An Ir-for-Li substitution (IrLi) (3-fold site) in anticotunnite lithium oxide (Ir doping level: 6.25%) was studied in HSE06, where its theoretical width of the largest electronic gap close to EF equals 3.823 eV and its theoretical E_LUMO − E_HOMO equals 3.823 eV. When undoped Li2O (Fm-3m) is measured, the band gap is 8.0 eV (single crystal).
NbV₂S₆ in Cm, monoclinic was studied in PBEsol+DMFT, where its largest long-lived d-shell local moment in the paramagnetic state equals 0.598 Bohr magnetons, its largest equal-time local magnetic moment of any d shell equals 1.846 Bohr magnetons and its quasiparticle mass renormalization equals 1.503.
A Hf-for-Ta substitution (HfTa) (next to 8 Ta) in Ta₇Mo in Cmmm, orthorhombic (Hf doping level: 14.3%) was studied in PBEsol, where its density of electronic states g(E) within roughly 0.4 eV on either side of the Fermi level equals 1.220 states/eV per atom.
Within r²SCAN, Cs2SnBr2Cl2I2 in Fmmm is found to have a CBM effective mass of 0.41 m₀.